r2SCAN gives Mg2IrAl3 (space group P63/mmc) a modulus of rigidity of 61 GPa and an E of 153 GPa.
GLLB-SC predicts that BaY2NiO5 (space group Immm) has a theoretical minimum direct gap minus fundamental gap from GLLB-SC of 0.03 eV.
r2SCAN predicts that Na3OsO4(OH)2 (space group P21/m) has a bulk modulus K of 43 GPa.
r2SCAN gives Mg3Ag7In2 (space group I4/mmm) (elements: Ag and Mg) a formation energy E_f of the most favorable Ag–Mg swap defect of 0.13 eV.
r2SCAN+rVV10 predicts that LaSc2Te4 (space group Pnma) has a magnetic moment of 0.0 μ_B/atom.
r2SCAN+rVV10 predicts that the (10-10) YbIn2 surface (space group P6_3/mmc) has a surface energy σ of 1.2 J m⁻².
r2SCAN predicts that dilute-limit As incorporation in Zr2V2C3 (space group C2/m) has an enthalpy of solution of As substituting for C of 1.17 eV, an E_sol(As_C) at the solubility limit of 3.20 eV and a misfit volume of substitutional arsenic on the carbon sublattice of 12.2 Å³.
r2SCAN+rVV10 predicts that ReO2F3 (space group Cmce) has a formation enthalpy of -2.1 eV atom⁻¹.
r2SCAN gives dilute-limit Nb incorporation in Zr7In3N2 (space group Cmmm) a dilute heat of solution of Nb of 0.00 eV, a solution energy of Nb at the solubility limit of 0.00 eV and a V(cell with one Nb solute) − V(pristine cell) of 1.2 Å³.
r2SCAN+D4 gives ZrS5 (space group Cmcm) a layer exfoliation energy of 14.2 meV Å⁻² and an exfoliation energy excluding the vdW contribution of 4.16 meV Å⁻².
r2SCAN gives the (1 1 0) Ta8Sn surface (space group I4/mmm) a surface energy σ of 2.1 J m⁻².
r2SCAN+rVV10 predicts that Gd5N (space group R-3m) has an average volume per atom of 28 Å^3/atom.
r2SCAN+U predicts that BaV3O8 (space group P2_1/m) has a modulus of rigidity of 33 GPa and an E of 86 GPa.
rev-vdW-DF2 gives LaPSe4 (space group P2_1/m) a magnetic moment of 0.0 μ_B/atom.
r2SCAN predicts that the (0 0 1) Zn2TeSe surface (space group I-42d) has a surface energy σ of 0.5 J m⁻².
r2SCAN gives ZrReSi (space group P-62m) an E_surf for the lowest-energy termination of the most easily formed face of 2.13 J m⁻².
r2SCAN+rVV10 predicts that LaIn3S6 (space group P2_1/m) has an average volume per atom of 22 Å^3/atom.
r2SCAN predicts that Ta4Mo3Ir (space group Im-3m) has a modulus of rigidity of 112 GPa and an E of 294 GPa.
r2SCAN predicts that Cu12PtO4(PO4)3 (space group Cm) has an average volume per atom of 12 Å^3/atom.
r2SCAN predicts that Ni4Au2Si7 (space group C2/m) has a bulk modulus K of 167 GPa.
r2SCAN predicts that Gd2NiPtO6 (space group P21/c) has a bulk modulus K of 190 GPa.
r2SCAN predicts that a V_Al× center in LaPtAl3 (space group I4mm) has a vacancy-induced change in total magnetic moment of 0.00 μ_B.
r2SCAN+rVV10 gives Zn2Sn2AsP3 (space group C2) a magnetic moment of 0.0 μ_B/atom.
r2SCAN predicts that interstitial As in Pt2Ge3 (space group Pnma) has a relaxation volume of one As interstitial of 23.7 Å³ and a ΔM_tot of the cell on adding one As atom of 0.00 μ_B.